{"compound": "ordered CoGa₀.₈Al₀.₂", "space_group": "P4/mmm", "method": "HSE", "remark": "doubtful: it includes the strain energy of another functional's geometry", "ΔEf [eV per atom]": -0.14}
{"compound": "intermetallic Ag₇Au₂", "space_group": "C2/m", "method": "r²SCAN", "ΔEf [eV per atom]": -0.03}
{"compound": "intermetallic IrPb₄", "space_group": "P4/nbm", "method": "PET-MAD-S 1.6 (machine-learned potential)", "ΔEf [eV per atom]": 0.02}
{"compound": "CaMg5Cu2", "space_group": "Immm", "method": "HSE", "remark": "doubtful: it includes the strain energy of another functional's geometry", "ΔEf [eV per atom]": -0.06}
{"compound": "intermetallic Nb₈In", "space_group": "I4/mmm", "method": "PET-OMat-S (machine-learned potential)", "ΔEf [eV per atom]": 0.03}
{"compound": "ordered ZrPtTe₁.₅Se₂.₅", "space_group": "Pm", "method": "r2SCAN+rVV10", "ΔEf [eV per atom]": -0.92}
{"compound": "intermetallic Sr₂Rh", "space_group": "Fm3̄m", "method": "SevenNet-l3i5 (machine-learned potential)", "ΔEf [eV per atom]": -0.15}
{"compound": "AgAuInBSe₄", "space_group": "I4̄", "method": "r²SCAN", "ΔEf [eV per atom]": -0.25}
{"compound": "intermetallic Sc₂Zn₃In₃", "space_group": "Pmmm", "method": "MACE-MPA-0 (machine-learned potential)", "ΔEf [eV per atom]": -0.30}
{"compound": "orthorhombic zinc germanium dinitride", "space_group": "Pna2₁", "method": "SevenNet-0 (machine-learned potential)", "ΔEf [eV per atom]": -0.24}
{"compound": "ordered Mg₀.₅Zn₀.₅Sn₂O₃", "space_group": "Cm", "method": "r²SCAN", "remark": "doubtful: it includes the strain energy of another functional's geometry", "ΔEf [eV per atom]": -1.54}
{"compound": "Zr4PdPt3Ge4", "space_group": "Pm", "method": "MACE-MPA-0 (machine-learned potential)", "ΔEf [eV per atom]": -0.98}
{"compound": "beta-distrontium silicate", "method": "LDA", "remark": "doubtful: it includes the strain energy of another functional's geometry", "ΔEf [eV per atom]": -3.41, "experiment": "formation enthalpy -2329 kJ/mol, or -3.448 eV/atom (monoclinic)"}
{"compound": "Sc₂NiPtPd₂ZnCd", "space_group": "I2₁2₁2₁", "method": "r²SCAN", "ΔEf [eV per atom]": -0.71}
{"compound": "Ag₂HgGeSe₄", "space_group": "I4̄2m", "method": "r2SCAN+D3(BJ)", "ΔEf [eV per atom]": -0.22}
{"compound": "barium pyroselenite (BaSe₂O₅)", "space_group": "C2/c", "method": "r2SCAN+D3(BJ)", "ΔEf [eV per atom]": -1.58}
{"compound": "NbCrS5", "space_group": "P21/m", "method": "r2SCAN+rVV10", "ΔEf [eV per atom]": -1.01}
{"compound": "intermetallic Hf₂Rh₂Au", "space_group": "P4/mbm", "method": "PET-OMat-S (machine-learned potential)", "ΔEf [eV per atom]": -0.74}
{"compound": "h-yttrium indate", "method": "WC", "remark": "doubtful: it includes the strain energy of another functional's geometry", "ΔEf [eV per atom]": -2.68}
{"compound": "HfGe₂BiO₈", "space_group": "I4̄m2", "method": "SevenNet-0 (machine-learned potential)", "ΔEf [eV per atom]": -1.95}
{"compound": "titanium digermanide (TiGe₂)", "space_group": "P6₂22", "method": "HSE", "ΔEf [eV per atom]": -0.42}
{"compound": "intermetallic HfAuAl", "space_group": "P6̄m2", "method": "r2SCAN-L", "ΔEf [eV per atom]": -0.51}
{"compound": "barium strontium gold oxide Ba₄SrAu₂O₈", "space_group": "I4/mmm", "method": "LDA", "remark": "doubtful: it includes the strain energy of another functional's geometry", "ΔEf [eV per atom]": -2.27}
{"compound": "magnesium orthogermanate (Mg₂GeO₄)", "space_group": "P3̄m1", "method": "GGA-PBEsol", "ΔEf [eV per atom]": -2.34}
{"compound": "potassium indium bromide K₃InBr₄", "space_group": "I4/mmm", "method": "PET-OMAD-S (machine-learned potential)", "ΔEf [eV per atom]": -1.55}
{"compound": "indium aluminum gallium phosphide In₃AlGa₂P₆", "space_group": "Cm", "method": "r²SCAN", "ΔEf [eV per atom]": -0.46}
{"compound": "intermetallic Pt₅Ni₄", "space_group": "C2/m", "method": "MACE-MPA-0 (machine-learned potential)", "ΔEf [eV per atom]": -0.07}
{"compound": "NbWSe2Te2", "space_group": "Cm", "method": "rVV10", "ΔEf [eV per atom]": -0.37}
{"compound": "MgScS2", "space_group": "R-3m", "method": "mBEEF", "remark": "doubtful: it includes the strain energy of another functional's geometry", "ΔEf [eV per atom]": -1.71}
{"compound": "nickel hafnium germanide Ni₂HfGe₂", "space_group": "P4/nmm", "method": "LDA", "remark": "doubtful: it includes the strain energy of another functional's geometry", "ΔEf [eV per atom]": -0.55}
{"compound": "intermetallic Hf₂TaRh₃Zn₆", "space_group": "Cmm2", "method": "r2SCAN+SOC", "ΔEf [eV per atom]": -0.37}
{"compound": "strontium cobalt antimonide SrCo₂Sb₂", "space_group": "I4/mmm", "method": "MACE-MPA-0 (machine-learned potential)", "remark": "doubtful: it relaxed to a cell whose proportions differ from the given one's by over 8%", "ΔEf [eV per atom]": -0.35}